Calculated properties

Q: What does rev-vdW-DF2 give for the reaction Ti(CH3CH(CH3)O)* → Ti(CH3C(CH3)O)* + H* on N/Ti-terminated TiN(100) (remark: this method puts whole depositions too far uphill)?
A: The reaction energy (each species adsorbed separately) is 0.93 eV.

Q: What does ωB97M-V//ωB97X-D3(BJ) give for gaseous Co(CO)2(NO)(NCMe) (name: (acetonitrile)dicarbonyl(nitrosyl)cobalt) (remark: not checked against measurements; spin-contaminated)?
A: The vertical ionization energy is 7.36 eV and the adiabatic ionization energy is 6.40 eV.

Q: What does r²SCAN with HSE06 band edges give for the point defect Ta$_\text{i}$ in zincblende GeSi (dopant-favourable growth limit, μ_Ta − μ_Ta(elemental) = -1.38 eV) (remark: a lower state may be missing; the defect may not keep this charge in a larger cell; an unsure finite-size correction; not checked against measurements)?
A: The formation energy with Fermi level at valence band top (charge +3) is 4.92 eV.

Q: What does ωB97M-V with measured sublimation enthalpies and rev-vdW-DF2's formation energy of the solid give for the reaction Ir(CH2CHCH2)3(g) + 3/2 Al(CH3)2Cl(g) → IrAl(s) + 1/2 AlCl3(g) + 3 CH3CHCH2(g) + 3/2 C2H2(g) + 3/2 H2(g) (remark: this method missed its lab check)?
A: The reaction enthalpy at 298 K is 0.86 eV.

Q: What does transition-state theory on ωB97M-V//r²SCAN+rVV10 give for the ligand transfer F* + SiHCl(CH3)2 → Cl* + SiHF(CH3)2, which hands Cl to a top In atom (originally bonded to 3 O and 3 F) on fluorine-terminated bixbyite-type In$_2$O$_3$(111) with a F surface density of 3.4 nm⁻² (surface unit cell of 1.78 nm²) (remark: r2SCAN+rVV10 missed its lab check on barriers)?
A: The log10 of the rate of crossing the barrier in s⁻¹ (from the gas at 1 Torr, per free site, 150 °C) is -3.5, the log10 of the rate of crossing the barrier in s⁻¹ (from the gas at 1 Torr, per free site, 250 °C) is -2.7, the log10 of the rate of crossing the barrier in s⁻¹ (from the gas at 1 Torr, per free site, 350 °C) is -2.2, the log10 of the rate constant of crossing the barrier in s⁻¹ (from the adsorbed state, 150 °C) is 2.6, the log10 of the rate constant of crossing the barrier in s⁻¹ (from the adsorbed state, 250 °C) is 4.4 and the log10 of the rate constant of crossing the barrier in s⁻¹ (from the adsorbed state, 350 °C) is 5.6.

Task: estimate the HSE06//r²SCAN+rVV10 result for bare Si(111), with adatoms and rest atoms (2×2) (remark: a thin slab's edges, which may be those of its other face).
Answer: valence band maximum relative to the vacuum level -5.21 eV and conduction band minimum relative to the vacuum level -4.20 eV

Task: estimate the transition-state theory on optB88-vdW//r²SCAN+rVV10 result for the reaction [CO2]H* + RuO4 → [CO2]ORuO2(OH)* at a full inhibitor layer of HCOOH (bound by HCOOH → CHO2* + ½ H2; 7.6 per nm²) on bare Ru(0001) (1.57 nm² cell, gas at 10 Pa) (remark: not checked against measurements; with estimated vibrations).
Answer: Arrhenius activation energy of the reaction from the adsorbed state (250 °C) 1.13 eV, log10 of the rate constant of the reaction from the adsorbed state in s⁻¹ (250 °C) 2.3, log10 of the reverse rate constant in s⁻¹ (250 °C) -4.0 and log10 of the reaction probability per collision (250 °C) -3.5

Task: estimate the DFT-PBEsol result for diffusion of the Sn$_\text{Ti}$-V$_\text{Ti}$ complex in C54 titanium disilicide (space group Fddd) (path: the lowest for long-range travel along one line) (remark: a rival form or path lies close; not checked against measurements).
Answer: migration barrier at a hydrostatic volume change of -1.5% 4.231 eV, migration barrier at a hydrostatic volume change of +1.5% 3.985 eV, migration barrier at -2% biaxial strain in the (001) plane 4.369 eV, migration barrier at +2% biaxial strain in the (001) plane 3.750 eV, migration barrier at -1% strain under uniaxial stress along [100] 4.166 eV and migration barrier at +1% strain under uniaxial stress along [100] 4.031 eV

Task: estimate the r²SCAN + Kubo-Greenwood on PBEsol geometries result for randomly placed Cu atoms on Al sites in CuAl (space group C2/m) (6.0 per 100 lattice sites, or 12% of the Al sites, atoms at rest, averaged over directions) (remark: not checked against measurements).
Answer: residual resistivity 16.1 μΩ cm and residual resistivity per defect concentration 2.7 μΩ cm per % of sites

Q: What does LAK on r²SCAN geometries give for an In atom (bonded to 5 O at 2.02 to 2.22 Å) in amorphous oxide with a metal composition of In:Ga:Zn = 2:1:1 (quenched structure 4, no defects) (remark: such values missed their lab check, which had only other elements; a learned potential made the glass; the sign means little, as η is near 1)?
A: The quadrupole coupling C_Q of ¹¹⁵In is 183 MHz.

Task: estimate the r²SCAN+rVV10 result for the band of the in-plane vibration of H bonded to three W (the lower in wavenumber of 2 such; 2 modes per cell) at the reacting site after the step H2 → H* + H* (H2 dissociates at a bond to H) on clean W(110) (1.1 nm² supercell) (remark: not checked against measurements; the product may have lower forms).
Answer: infrared intensity (per cell, field normal to the surface) 0.0 km/mol

Task: estimate the TASK on r²SCAN geometries result for SiGe (F-43m) with Tl on 6.25% of the Si sites (1.5×10²¹ cm⁻³) (ordered alloy, periodic array of neutral dopants, at the undoped r2SCAN lattice, no spin-orbit coupling) (remark: not checked against measurements).
Answer: Fermi level below the valence band edge 0.431 eV and Fermi level below the conduction band edge 1.293 eV

Q: What does rev-vdW-DF2 give for an adatom of Se on the Se face on free-standing monolayer WSSe (Janus 2H) (remark: such values missed their lab check)?
A: The transition level above valence band (0/-1) is 1.82 eV, the transition level below conduction band (0/-1) is -0.07 eV and the transition level relative to the vacuum level (0/-1) is -3.82 eV.

Task: estimate the ωB97X-D3(BJ) result for gaseous SiHI⁺ (doublet, cation of: iodosilylene).
Answer: Si-H distance 1.495 Å, Si-I distance 2.298 Å and H-Si-I angle 118 degrees

Q: What does DFT (r2SCAN) give for substitutional germanium (Ge_Ga) with additional hydrogen near the a-SiO$_2$/a-InGaZnO$_4$ heterointerface (z = 2.5 Å into amorphous InGaZnO$_4$, with z = 0 at interface 1) (remark: one site in one model; not checked against measurements)?
A: The passivation reaction energy (negative if exothermic) exchanging atoms with H2 molecules (Fermi level at mid-gap of amorphous InGaZnO4) is -1.23 eV.

Q: What does DFT (LDA) give for polar orthorhombic (Pca21) Hf0.5Zr0.5O2 with Lu on 3.12% of the cation sites and Ta on 3.12% of the cation sites (stress-free, one quasi-random Hf15Zr15LuTaO64 cell, uniform polarization reversal through the tetragonal structure) (remark: not checked against measurements)?
A: The switching barrier is 55.0 meV per formula unit, the energy of the reversed state relative to the start, with the dopants left in place is -0.6 meV per formula unit and the spontaneous polarization (half the charge switched along c) is 56.6 μC/cm².

Task: estimate the rev-vdW-DF2//r²SCAN+rVV10 result for the reaction C5H7O2* + H2O → Hacac + OH* at a full inhibitor layer of acetylacetone (enol) (bound by Hacac + OH* → C5H7O2* + H2O; 2.8 per nm²) on Cu2O(100) with 5.6 bridging OH per nm² (a model of copper's native oxide) (1.43 nm² cell) (remark: r2SCAN+rVV10 missed its lab check on layers' densities and losses).
Answer: reaction energy (from the separated reactants to the adsorbed products) -0.41 eV, reaction energy (from the separated reactants to the separated products) 0.22 eV and desorption energy of the gaseous product 0.64 eV

Task: estimate the ωB97M-V//ωB97X-D3(BJ) result for the gas-phase dissociation HfF4(NCMe)⁻ → HfF3(NCMe) + F⁻ (NCMe: acetonitrile) (remark: not checked against measurements).
Answer: dissociation energy at 0 K 3.97 eV

Q: What does DD-RSH-CAM give for the point defect F$_\text{i}$ in tetragonal lead titanium oxide (remark: a lower state may be missing; this method missed its lab check)?
A: The lowest stable charge is -1 e.

Task: estimate the r²SCAN+rVV10 result for amorphous SiO$_2$ bearing 4.1 OH per nm², with adsorbed MoCl$_5$ (intact molecule, surface coverage 0.69 nm^-2) (remark: this method missed its lab check; one small patch, and a learned potential made the glass; the surface is metastable, as it has a lower form).
Answer: adsorption energy (negative if bound) -1.03 eV

Q: What does HSE06 on r²SCAN geometries give for an O atom (bonded to 3 In and 1 Zn; 3.69 Å from the defect) at interstitial H (charge -1; as H on metal; nearest metals Zn at 1.6 Å, In at 2.0 Å, Zn at 3.2 Å, Zn at 3.3 Å and In at 3.7 Å) in low-density amorphous structure of InGaZnO$_4$ at 5.53 grams per cubic centimetre (remark: such values missed their lab check; a learned potential made the glass; usually not the lowest form at this charge)?
A: The quadrupole coupling C_Q of ¹⁷O is -3.40 MHz.

Task: estimate the rev-vdW-DF2 result for the reaction B2* → 2 B* on Si-terminated MnP-type RhSi(011) (axes b < a < c) (remark: the saddle has no imaginary mode on a rigid slab).
Answer: B-B distance in the transition state (breaking bond) 2.61 Å, net Bader charge on the adsorbate in the transition state -0.95 e and zero-point correction to the forward barrier -0.03 eV

Q: What does LAK on r²SCAN geometries give for a Ga atom (bonded to 4 O at 1.84 to 1.88 Å) in amorphous oxide with a metal composition of In:Ga:Zn = 1:2:1 (quenched structure 1, no defects) (remark: such values missed their lab check; a learned potential made the glass)?
A: The quadrupole coupling C_Q of ⁷¹Ga is 12.7 MHz.

Task: estimate the r²SCAN+rVV10 result for the reaction Ni(C2H5)* + Cl* → Ni vacancy + NiCl(C2H5)(g) at a top Ni atom (originally bonded to 5 Cl) on NiCl$_2$(10$\bar{1}$4) slab (surface unit cell of 1.44 nm²) (remark: not checked against measurements; another spin state is close in energy).
Answer: desorption energy of the etch product 2.57 eV

Task: estimate the LAK on r²SCAN geometries result for a Ga atom (bonded to 4 O at 1.82 to 1.89 Å) in amorphous oxide with a metal composition of In:Ga:Zn = 4:2:3 (quenched structure 6, no defects) (remark: such values missed their lab check; a learned potential made the glass).
Answer: quadrupole coupling C_Q of ⁷¹Ga 18.2 MHz

Q: What does HSE06 on r²SCAN geometries give for an O atom (neighbours Ga at 1.93 Å (which has 4 O), Ga at 1.96 Å (3 O), Ga at 2.01 Å (4 O), In at 2.41 Å (5 O); 2.36 Å from the defect) at an O vacancy (charge 0; the missing O was bonded to 3 Ga; nearest metals Ga at 1.4 Å, Ga at 1.7 Å, Ga at 2.1 Å, Ga at 3.5 Å and Ga at 3.5 Å) in amorphous oxide with a metal composition of In:Ga:Zn = 1:3:2 (remark: such values missed their lab check; a learned potential made the glass)?
A: The quadrupole coupling C_Q of ¹⁷O is -4.01 MHz and the field-gradient asymmetry η is 0.34.

Q: What does optB88-vdW//r²SCAN+rVV10 give for an inhibitor layer of benzenethiol (bound by PhSH + OH* → C6H5S* + H2O) on amorphous Al$_2$O$_3$ film surface with an areal OH density of 7.2/nm² (1.11 nm² surface unit cell) (remark: r2SCAN+rVV10 missed its lab check on layers' densities and losses; one patch of a glass that a learned potential made; the full layer is unfavourable at 200 °C and 100 Pa; the slab has a lower form)?
A: The saturation coverage (until sites run out or further molecules gain over 0.6 eV less than the first) is 3.6 molecules per nm².

Q: What does hybrid DFT (HSE06) give for an O vacancy near the interface of amorphous Al2O3 on amorphous SiO2 (5.9 Å into the amorphous SiO2 from interface 2, at a site bonded to 2 Si, Fermi level at the VBM of amorphous Al2O3, against O2 molecules) (remark: one site in one model; not checked against measurements)?
A: The formation energy (charge 0) is 5.19 eV.

Task: estimate the HSE06 on r²SCAN geometries result for Na_i in a-SiCN:H ([H] = 39 at.%) (q = +1 e, averaged over the simulation cells) (remark: not checked against measurements; the glass is a bond-switching model).
Answer: barrier to migrate 10 Å from its lowest site 0.86 eV

Q: What does r²SCAN on r²SCAN+rVV10 geometries give for a Cl atom (bonded to Si, and to Hf of the surface) of intact adsorbed SiMe3Cl on fluorinated m-HfO$_2$($\bar{1}$11) slab with 18.3 F atoms per nm² of surface (surface coverage 0.76 nm⁻²) (remark: the surface is metastable, as it has a lower form; a bond of the surface opens)?
A: The Bader charge of Cl (ground state) is -0.72 e, the Bader charge of Cl (with the core hole, counting its charge) is 0.00 e and the adsorbate's gain of Bader electrons with the core hole (which overstates the charge transfer) is 0.14.

Q: What does scalar-relativistic LDA give for an isolated Al⁰–Pd⁰ atom pair (head-on impact, CM-frame energies, lowest electronic state obtained) (remark: not checked against measurements)?
A: The distance of closest approach (at 1 eV) is 1.621 Å, the distance of closest approach (at 3 eV) is 1.555 Å, the distance of closest approach (at 10 eV) is 1.413 Å, the distance of closest approach (at 30 eV) is 1.224 Å, the distance of closest approach (at 100 eV) is 0.988 Å and the distance of closest approach (at 300 eV) is 0.753 Å.

Q: What does rev-vdW-DF2 give for the BHF adsorbate on Rh(111) (remark: this method missed its lab check; some starts fell apart, so it may be short-lived)?
A: The formation energy (against BH3(g), HF(g) and H2(g)) is -2.21 eV.